First-principles data

## Fe₆Cu₃PdIr₂ [P4/mmm]
PBEsol results
DOS near E_F (about ±0.4 eV): 0.977 states/eV per atom
near-E_F spin polarization: -21.99 %
maximum atom-resolved spin moment: 2.748 Bohr magnetons

## LaMnPtGe₂ [I4̄m2], ε_biax = -2% in the (001) plane
HSE06 results
DOS near E_F (about ±0.4 eV): 0.245 states/eV per atom
maximum atom-resolved spin moment: 4.141 Bohr magnetons

## G-phase MnAl₁₂, uniaxial strain ∥ [111]: +1.5%
vdW-DF-C09 results
DOS near E_F (about ±0.4 eV): 0.298 states/eV per atom

## Cu₄PbSiS₄Se₂ [Cm]
r2SCAN results
DOS near E_F (about ±0.4 eV): 0.319 states/eV per atom

## Co₆HfTaTiSi₆ [Fmm2]
HSE06 results
DOS near E_F (about ±0.4 eV): 0.308 states/eV per atom

## Ni2PdAuSn2 [P4/nmm]
r2SCAN results
DOS near E_F (about ±0.4 eV): 0.555 states/eV per atom

## Ge₂Si₃C₂ [R3m]
r2SCAN+rVV10 results
DOS near E_F (about ±0.4 eV): 0.123 states/eV per atom

## NiTeO [P4/nmm]
r2SCAN results
DOS near E_F (about ±0.4 eV): 0.700 states/eV per atom

## PuB12 [Fm-3m]
r2SCAN results
DOS near E_F (about ±0.4 eV): 0.155 states/eV per atom
near-E_F spin polarization: 18.49 %
maximum atom-resolved spin moment: 4.507 Bohr magnetons

## Mg4BC [P-3m1], P-3m1 order with 100% unlike pairs
r2SCAN+D3(BJ) results
DOS near E_F (about ±0.4 eV): 0.274 states/eV per atom

## SnTa₃Se₆Te₂ [P3m1], at 4.5 GPa
LAK results
DOS near E_F (about ±0.4 eV): 0.498 states/eV per atom

## V₂Zr₃S₃Se₇ [P3m1]
vdW-DF-C09 results
DOS near E_F (about ±0.4 eV): 0.463 states/eV per atom
near-E_F spin polarization: 63.84 %
maximum atom-resolved spin moment: 1.274 Bohr magnetons

## NpAlGa [P6/mmm]
PBEsol results
DOS near E_F (about ±0.4 eV): 1.593 states/eV per atom
near-E_F spin polarization: 38.61 %
maximum atom-resolved spin moment: 3.293 Bohr magnetons

## NbWMn₄ [P3̄m1], ε_biax = +1% in the (0001) plane
vdW-DF3-opt1 results
remark: doubtful: the average over energy may be far from the value at the Fermi level itself, and can even change the other way
DOS near E_F (about ±0.4 eV): 1.410 states/eV per atom

## Ga₃B₅N₅P₃ [P3m1], constrained to the Al₃B₅N₅P₃ lattice
r2SCAN+D4 results
DOS near E_F (about ±0.4 eV): 0.261 states/eV per atom

## ZrTa₃C₂ [C2/m]
r2SCAN results
DOS near E_F (about ±0.4 eV): 0.461 states/eV per atom

## ReNiSn [P-43m], at 20 GPa
MS0 results
DOS near E_F (about ±0.4 eV): 0.790 states/eV per atom
near-E_F spin polarization: 4.05 %
maximum atom-resolved spin moment: 0.291 Bohr magnetons

## Ba₃Sr₃Pb₂SbGe₃ [C2]
HSE12s results
DOS near E_F (about ±0.4 eV): 0.450 states/eV per atom

## ScGeTe₄ [Cmc2₁], at 1.5 GPa
r2SCAN results
DOS near E_F (about ±0.4 eV): 0.380 states/eV per atom

## Ir8Ni3 [C2/m], at 5 GPa
SOGGA11 results
DOS near E_F (about ±0.4 eV): 1.234 states/eV per atom

## MnRh2Cd4 [P4/mmm]
HSE06 results
DOS near E_F (about ±0.4 eV): 0.362 states/eV per atom
maximum atom-resolved spin moment: 4.554 Bohr magnetons

## Ta6Pd7 [R-3m], on the lattice of Ta6Ni7
N12 results
DOS near E_F (about ±0.4 eV): 0.805 states/eV per atom

## Ta₇Pd₆ [R3̄m], constrained to the Ta₇Ag₆ lattice
v2-sregTM results
DOS near E_F (about ±0.4 eV): 0.912 states/eV per atom

## Nb₂SSeTe₂ [P3m1], ε_biax = +0.5% in the (0001) plane
LDA results
DOS near E_F (about ±0.4 eV): 0.771 states/eV per atom